substrate-free HfO2 film with a thickness of 8 cation layers, cut parallel to the (011) plane of the polar Pca21 crystal, bulk P along [001], NH-substituted surfaces (3 O replaced per 37 Å² on each) by LDA on r2SCAN+rVV10 geometries (remark: not checked against measurements) -> bulk energy difference ΔE, parent phase minus monoclinic (P21/c) phase 48.6 meV per cation
a free-standing (100) film of 4 cation layers cut from non-polar orthorhombic (Pbcn) ZrO2, indexed on a 5.0 × 5.6 × 5.2 Å cell, bare by PBEsol on r2SCAN+rVV10 geometries (remark: not checked against measurements) -> bulk energy difference ΔE, parent phase minus monoclinic (P21/c) phase 159.5 meV per cation
a free-standing (110) film of 7 cation layers cut from tetragonal (P42/nmc) Hf0.5Zr0.5O2, indexed on a 3.6 × 3.6 × 5.2 Å cell, Hf and Zr in alternate planes, bare by PBEsol on r2SCAN+rVV10 geometries (remark: not checked against measurements) -> bulk energy difference ΔE, parent phase minus monoclinic (P21/c) phase 106.6 meV per cation